DFT results

r²SCAN predicts that K3Pt4Pb4 (space group I-43m) has a formation energy from the elements of -0.32 eV atom⁻¹.